HSE06-D3(BJ)//r²SCAN+rVV10 with a CCSD(T) cluster correction gives the etch step (*Si)SiH2F + H(g) → *Si• + SiH3F(g) (H• breaking the last Si-Si back bond) on H-Si(111) surface with each top Si atom singly terminated (1.15 nm² cell) (remark: not checked against measurements) an adsorption energy ΔE_ads of the unreacted species (more negative = more strongly bound) of 0.00 eV, a ΣE(isolated products) − ΣE(isolated reactants) of -1.01 eV, a reaction energy from separated reactants to adsorbed products of -1.24 eV and a desorption energy E_des of the volatile product of 0.22 eV.

r²SCAN+rVV10 predicts that the reaction O-H* + Zr(OMe)4 → O-Zr(OMe)3* + MeOH (first ligand exchange) on hydroxylated α-Al2O3(0001) (15.3 bridging OH nm⁻²) (1.37 nm² cell) (remark: not checked against measurements) has a binding energy of the reactant to the surface (negative if bound) of -2.08 eV, a final-state energy with the by-product desorbed, referenced to the isolated reactants of -1.47 eV, a reaction energy from separated reactants to separated products at the most favorable site found of -1.57 eV, a reaction energy from isolated reactants to adsorbed products (before desorption) of -2.33 eV and an E_des of the gas-phase product of 0.86 eV.

HSE06-D3(BJ)//r²SCAN+rVV10 gives the ligand transfer O* + COF2 → O-COF* + F*, which hands F to a top Mg atom (originally bonded to 5 O) on clean MgO(100) (1.41 nm² cell) (remark: not checked against measurements) an adsorption energy E_ads prior to reaction, with negative values for exothermic adsorption of -1.44 eV and a ΔE_rxn (separated reactants → product) of -0.75 eV.

HSE06-D3(BJ)//r²SCAN+rVV10 predicts that the etch step CH2F2(g) → CH2F (on 1 Hf and 1 O) + F (on 2 Hf), with the surface's Hf-O parted (CH2F2 breaking its C-F bond) on bare monoclinic HfO2(001) (1.06 nm² cell) (remark: not checked against measurements; the surface is metastable, as it has a lower form) has an adsorption energy E_ads prior to reaction, with negative values for exothermic adsorption of -0.66 eV and a ΔE_rxn (separated reactants → product) of -3.33 eV.